[r²SCAN] amorphous 5:1:3 indium-gallium-zinc oxide, O atom (bonded to 3 In; 3.38 Å from the defect) at an O vacancy (charge +2; the missing O was bonded to 3 In; nearest metals In at 2.3 Å, In at 2.6 Å, In at 2.6 Å, Zn at 2.9 Å and In at 2.9 Å) (remark: not checked against measurements; a learned potential made the glass; without the cell's charged background, about 0.2 eV higher per unit of positive charge; with the core hole its sign may differ): initial-state contribution to the O 1s binding energy shift from the average over O atoms in the defect-free film = -0.45 eV, O 1s binding energy shift in the initial-state approximation, relative to the same atom without the defect = 0.04 eV
[r²SCAN] wz-Al0.83Sc0.17N with a cation-site Lu concentration of 16.7%, stress-free, one quasi-random Al32Sc8Lu8N48 cell, uniform polarization reversal through the layered hexagonal structure (remark: the same calculation in r2SCAN+rVV10 missed its lab check; real films switch at far lower fields): forward-switching intrinsic Ec, from the steepest gradient of the energy–polarization path = 17.4 MV/cm, intrinsic coercive field from max. dE/dP along the path, backward switching = 19.0 MV/cm
[r²SCAN+rVV10] (10-10) face of AlN with one F adsorbed on each topmost Al site and one H on each topmost N site, etch step *Al + *NH + HCl(g) + H2O(g) → *Al-Cl + *NH-H + H2O(g) (HCl splitting its H-Cl bond over Al and NH, with H2O as the proton's relay), 0.93 nm² cell (remark: not checked against measurements): co-adsorption energy of the two reactant molecules (negative if bound) = -1.14 eV, relative energy of the separated products (separated reactants = 0) = 1.57 eV, reaction energy from separated reactants to adsorbed products = 0.90 eV
[transition-state theory on optB88-vdW//r²SCAN+rVV10] bare Ru(0001), reaction [C4H9S]* + AlMe3 → Me* + [C4H9S]AlMe2* (AlMe3 = trimethylaluminium) at a full inhibitor layer of butanethiol (bound by BuSH → C4H9S* + ½ H2; 5.7 per nm²), less one molecule per cell,, 1.57 nm² cell, gas at 10 Pa (remark: not checked against measurements; from a constrained structure, not a true saddle; the top may be a constrained point on the way into the layer; with estimated vibrations): log10 of the forward rate constant from the adsorbed state (s⁻¹) at 250 °C = 8.9